Computed values

BaPt₂Al₂ (space group I4/mmm), in the BaPt₂Zn₂ lattice by PBEsol -> resistivity times mean free path, ρλ (along c) 18.39 10⁻¹⁶ Ω m²
CdAl₄Sb₄S (space group R3m) by HISS -> calculated smallest direct gap 1.649 eV, hole mass (harmonic mean over directions) 0.254 m_e